Computed values

compound & symmetry & case & method & computed energy gap [eV] \\
\hline
LaScAl2O6 & P4/mmm, #123 & - & DFT-PBE & 1.96 \\
Al4HfZrC5 & R3m, #160 & -0.75% biaxial strain in the (0001) plane & DFT-PBEsol & 0.00 \\
HfNbNO3 & P2_1, #4 & - & GLLB-SC & 4.40 \\
Ni3Cu3Sn2 & R3m, #160 & at 6 GPa & DFT-r2SCAN & 0.00 \\
In2GaAlS6 & P-6m2 & - & LAK & 1.17 \\
SnSi2Ge3 & Imm2 & - & GW (G₀W₀@PBE) & 0.71 \\
MoSeTe & P3m1, #156 & +0.75% biaxial strain in the (0001) plane & PBE+D3(BJ) & 0.39 \\
ZrMoN2 & R-3m & - & AM05 & 0.00 \\